DFT results

Calculations on tetragonal FeCoB2 (space group I-4m2) with GGA-PBE yield a ΔH_f of -0.36 eV/atom.
Calculations on monoclinic W2V2S7Se (space group Pm) with PBE+D3(BJ) yield a ΔH_f of -0.92 eV/atom.
Calculations on rhombohedral Zn2HfSnO6 (space group R3) with optB86b-vdW (remark: doubtful: it includes the strain energy of another functional's geometry) yield a ΔH_f of -2.29 eV/atom.
With LDA, we obtain for Ta3Nb2N5 (space group Amm2) a ΔH_f of -1.54 eV/atom.